Simulation summary

1. a 3-atom Mg cluster on TiN(111), with a full layer of NH in the places of the next N, lowest form found, unreacted with the surface: DFT (PBEsol) (remark: the same calculation in r2SCAN+rVV10 missed its lab check; an idealized termination) binding energy per atom against isolated adatoms (positive if bound) 0.11 eV, energy to detach one atom as an isolated adatom 0.16 eV, energy per atom relative to the bulk metal 0.00 eV, binding energy per atom against free atoms (positive if bound) 1.72 eV
2. monolayer WS$_{2}$ with an adsorbed Ti_6 cluster, lowest form found, unreacted with the surface: HSE06+D3(BJ)//r²SCAN+rVV10 (remark: the same calculation in r2SCAN+rVV10 missed its lab check; the intact adatom is only metastable; rests on an intact structure that is metastable against reacting with the surface; the program warned about an electronic state) binding energy per atom against isolated adatoms (positive if bound) 1.29 eV
3. monolayer MoSe$_{2}$ with an adsorbed Al_5 cluster, lowest form found, unreacted with the surface: r²SCAN+rVV10 (remark: this method missed its lab check) binding energy per atom against isolated adatoms (positive if bound) 0.79 eV, energy to detach one atom as an isolated adatom 1.06 eV, energy per atom relative to the bulk metal 1.56 eV, binding energy per atom against free atoms (positive if bound) 2.18 eV, energy to split into adsorbed clusters of 3 and 2 atoms 2.19 eV
4. Re_6 on Si(111):CH$_{3}$, one CH$_{3}$ per outermost Si atom, lowest form found, unreacted with the surface: r²SCAN+rVV10 (remark: this method missed its lab check; rests on an intact structure that is metastable against reacting with the surface) binding energy per atom against isolated adatoms (positive if bound) 4.11 eV, energy to detach one atom as an isolated adatom 7.38 eV, energy to split into adsorbed clusters of 4 and 2 atoms 8.94 eV, energy to split into adsorbed clusters of 3 and 3 atoms 10.30 eV
5. a 2-atom Nb cluster on bare Ge(100), with buckled dimers (p(2×2)), lowest form found, unreacted with the surface: r²SCAN+rVV10 (remark: this method missed its lab check; may include a change of the surface itself; rests on an intact structure that is metastable against reacting with the surface) binding energy per atom against isolated adatoms (positive if bound) -0.27 eV, energy to detach one atom as an isolated adatom -0.54 eV, energy per atom relative to the bulk metal 1.32 eV, binding energy per atom against free atoms (positive if bound) 5.44 eV
6. In_2 supported on β-Si$_{3}$N$_{4}$ (10$\bar{1}$0) with 4.5 NH$_{2}$ per nm² and 4.5 NH per nm², lowest form found, unreacted with the surface: DFT (PBEsol) (remark: the same calculation in r2SCAN+rVV10 missed its lab check) binding energy per atom against isolated adatoms (positive if bound) 0.42 eV, energy to detach one atom as an isolated adatom 0.84 eV, binding energy per atom against free atoms (positive if bound) 1.19 eV
7. 6-atom Zn cluster on the Ir(111) surface, lowest form found, unreacted with the surface: DFT (PBEsol) (remark: the same calculation in r2SCAN+rVV10 missed its lab check) binding energy per atom against isolated adatoms (positive if bound) 0.18 eV, energy to detach one atom as an isolated adatom 0.36 eV, energy per atom relative to the bulk metal -0.54 eV, binding energy per atom against free atoms (positive if bound) 2.12 eV, energy to split into adsorbed clusters of 3 and 3 atoms 0.44 eV
8. SiO$_{2}$(101)-supported Pd_5 (α-cristobalite phase, 2.4 –OSiMe3 and 2.4 –OH per nm² of surface), lowest form found, unreacted with the surface: r²SCAN+rVV10 (remark: this method missed its lab check; may include a change of the surface itself; an atom lies within the surface; rests on an intact structure that is metastable against reacting with the surface) binding energy per atom against isolated adatoms (positive if bound) 0.66 eV, energy to detach one atom as an isolated adatom 0.92 eV
9. Ti_6 cluster on the clean distorted cubic TaN(100) surface, lowest form found, unreacted with the surface: DFT (PBEsol) (remark: the same calculation in r2SCAN+rVV10 missed its lab check; the intact adatom is only metastable; a larger cell may hold a lower, longer shape; rests on an intact structure that is metastable against reacting with the surface; a soft, vacancy-free slab, unlike the real crystal) binding energy per atom against isolated adatoms (positive if bound) 1.23 eV, energy to detach one atom as an isolated adatom 1.81 eV
10. Fe_3/InP(110) (clean surface), lowest form found, including any reaction with the surface: DFT (PBEsol) (remark: the same calculation in r2SCAN+rVV10 missed its lab check; an atom lies within the surface; it reacts with the surface, and a lower structure may well be missing) binding energy per atom against isolated adatoms (positive if bound) 0.54 eV, energy per atom relative to the bulk metal 0.82 eV, binding energy per atom against free atoms (positive if bound) 4.83 eV
11. Nb_2/RuO$_{2}$(110) (clean surface), lowest form found, including any reaction with the surface: RPBE (remark: the same calculation in r2SCAN+rVV10 missed its lab check; it reacts with the surface, and a lower structure may well be missing; the slab's magnetism may be an artefact) binding energy per atom against isolated adatoms (positive if bound) -0.01 eV, energy per atom relative to the bulk metal -2.65 eV, binding energy per atom against free atoms (positive if bound) 9.04 eV
12. supported Pd cluster (4 atoms) on clean TiO$_{2}$(110) in the rutile structure, lowest form found, unreacted with the surface: r²SCAN+rVV10 (remark: this method missed its lab check; depends on the slab's thickness) binding energy per atom against isolated adatoms (positive if bound) 0.85 eV, energy to detach one atom as an isolated adatom 1.42 eV, binding energy per atom against free atoms (positive if bound) 2.86 eV, energy to split into adsorbed clusters of 2 and 2 atoms 1.95 eV